GGA-PBEsol run on ordered W0.5Mo0.5N(11-20) in P3m1, 8.7 Å film finished: surface energy γ = 1.54 J/m²
GGA-PBE run on B2 MgAu in Pm-3m, (110) surface, 9.2 Å film (remark: doubtful: it includes the strain energy of another functional's geometry) finished: surface energy γ = 0.79 J/m²
TPSS run on ordered PbSe0.5Te0.5(11-20) in R-3m, 9.0 Å film (remark: doubtful: it includes the strain energy of another functional's geometry) finished: surface energy γ = 0.27 J/m²
r²SCAN run on alpha-CTa2 in P-3m1, (11-20) surface, 6.2 Å film (remark: doubtful: it includes the strain energy of another functional's geometry) finished: surface energy γ = 3.79 J/m²
SevenNet-l3i5 (machine-learned potential) run on B2 TiCo in Pm-3m, (110) surface, 4.2 Å film finished: surface energy γ = 1.52 J/m²
PET-OMAD-S (machine-learned potential) run on Rb2S3 (dirubidium trisulfide) in Cmc21, (1 0 0) surface plane, 3.8 Å film finished: surface energy γ = 0.26 J/m²
PET-OMat-S (machine-learned potential) run on Pt2SSeTe2 in P3m1, (11-20) surface, 7.8 Å film finished: surface energy γ = 0.79 J/m²
GGA-PBE run on ZrGeO4 in I41/a, (001) surface, 7.9 Å film finished: surface energy γ = 0.87 J/m²
GGA-PBE run on ordered CsCl0.5Br0.5(10-10) in R-3m, 7.4 Å film finished: surface energy γ = 0.18 J/m²
PET-OMat-S (machine-learned potential) run on chalcostibite copper antimony disulphide(1 0 0), 9.2 Å film finished: surface energy γ = 0.33 J/m²
GGA-PBE run on NiAs2 (nickel diarsenide) in C2/c, (0 0 1) surface plane, 13.1 Å film (remark: doubtful: it includes the strain energy of another functional's geometry) finished: surface energy γ = 1.03 J/m²
EAM (force field) run on hcp Ag in P63/mmc, (0001) surface, 4.7 Å film finished: surface energy γ = 0.61 J/m²; vs lab value: Ag (Fm-3m): mean surface energy = 1.14 J/m²
r²SCAN run on tetragonal zinc(II) fluoride(1 1 0), 10.2 Å film finished: surface energy γ = 0.61 J/m²
GGA-PBEsol run on LaSb2 (lanthanum diantimonide) in Cmce, (1 1 0) surface plane, 9.0 Å film (remark: doubtful: it includes the strain energy of another functional's geometry) finished: surface energy γ = 0.94 J/m²
r2SCAN+rVV10 run on NbNiO4(0 0 1) in P2/c, 9.9 Å film finished: surface energy γ = 1.42 J/m²
r²SCAN run on InNi2Ti2(1 0 0) in P42/mnm, 13.7 Å film (remark: doubtful: it includes the strain energy of another functional's geometry) finished: surface energy γ = 2.12 J/m²